Crystal, Space group, Theory, Cell volume per atom [Å^3/atom]
Ba₂Sr₂RhAu, P4̄m2, PET-OMat-S (machine-learned potential), 38